Computed values

Within r²SCAN, the (11-20) face of CuHfNS (R-3m, rhombohedral) (5.4 Å thick film) is found to have an electron affinity of 4.3 eV.

The (001) face of TaNb2Ge6 (C222, orthorhombic) (6.7 Å thick film) was studied in r²SCAN+D3(BJ), where its work function equals 4.3 eV.

Within HSEsol, La2Pd4InGe3 (P-4m2, tetragonal) is found to have a density of states within about 0.4 eV of the Fermi level of 0.460 states/eV per atom.

Within PBEsol, the (001) face of Ti3V2N4 (C2/m, monoclinic) (18.6 Å thick film) is found to have a calculated band gap of 0.0 eV.

Within optB88-vdW, CaMgAgGaSe4 (I-4, tetragonal) is found to have a hole mass (harmonic mean over directions) of 1.988 m_e.

Within r²SCAN+D3(BJ), a nanosheet of Hf2ZrS4Se2 (C2, monoclinic) (3 monolayers) is found to have a cleavage energy of 0.3 J/m².

In substituting for Ga (InGa) (site 1 of 2) in Ga4Al2P3As3 (P-4m2, tetragonal) (1 in every 16 substituted) was studied in PBEsol, where its substitution energy equals 0.5 eV.

Ca substituting for Pb (CaPb) (3-fold site) in minium (Pb3O4) (1 in every 12 substituted) was studied in BEEF-vdW (remark: doubtful: it includes the strain energy of another functional's geometry), where its substitution energy equals -2.8 eV.

Zr substituting for Ag (ZrAg) in chalcopyrite AgGaTe2 (1 in every 8 substituted) was studied in PBEsol, where its substitution energy equals 1.0 eV.

WMo2S4Te2 (Cm) was studied in rVV10, where its bulk modulus equals 50 GPa.

The (010) face of Sc2Cr2CSi2 (C2/m, monoclinic) (8.6 Å thick film) was studied in LDA, where its density of states within about 0.2 eV of the Fermi level equals 0.688 states/eV per atom.

The (100) face of Au4Ag7Sb (C2/m, monoclinic) (13.0 Å thick film) was studied in PBEsol, where its surface energy equals 1.1 J/m².

SrO3 (Aea2, orthorhombic) was studied in r²SCAN, where its mean electron effective mass equals 1.22 electron masses.

The (100) face of Y2Ni2Ga (Immm, orthorhombic) (8.3 Å thick film) was studied in PBEsol, where its density of states within about 0.2 eV of the Fermi level equals 0.842 states/eV per atom.

Sn4As3Se (Cmmm, orthorhombic) was studied in optB88-vdW, where its density of states within about 0.4 eV of the Fermi level equals 0.452 states/eV per atom.

Within PET-OMAD-S (machine-learned potential), a neutral vacant Te site (VTe) (site 1 of 2) in La4AsTe3 (R-3m, rhombohedral) (32-atom supercell, referenced to the pure elements) is found to have a formation energy of 2.9 eV.